r2SCAN run on Cu4 In1 Sc1 (space group F-43m, no. 216) finished: shear modulus (Hill average) = 66.87 GPa, Young's modulus (Hill average) = 170.5 GPa, elastic constant C11 = 199.9 GPa, elastic constant C12 = 89.16 GPa, elastic constant C44 = 75.87 GPa, Poisson's ratio (Hill average) = 0.275
r2SCAN run on Al3 Ga4 N5 P2 (space group Cm, no. 8) finished: formation energy = -0.68 eV per atom
PBEsol run on Ba1 Cu1 Sb1 (space group P-6m2, no. 187) finished: shear modulus (Hill average) = 30.95 GPa, Young's modulus (Hill average) = 77.10 GPa, elastic constant C11 = 105.6 GPa, elastic constant C12 = 39.28 GPa, elastic constant C13 = 23.82 GPa, elastic constant C33 = 78.43 GPa
HSE06 run on In5 O2 P3 S1 (space group Pmm2, no. 25) finished: calculated band gap = 0.48 eV